First-principles data

pristine ruthenium (0001) substrate, surface Ru atom (bonded to 9 Ru, and to Ga of the adsorbate; level with the adsorbate-free surface's top heavy atom; one of 3 alike) beside reacted GaEt3 (split into C2H5Ga (on Ru) and 2 × C2H5 (on Ru)), at a coverage of 0.99/nm² by PBEsol ΔSCF on r2SCAN+rVV10 geometries (remark: its lab check passed, but had no case like this; other products may be lower) -> core-level Ru 3d5/2 binding energy (from the Fermi level, calibrated to one measured line) 279.62 eV, core-level Ru 3d5/2 binding-energy shift (relative to the substrate's own line) -0.38 eV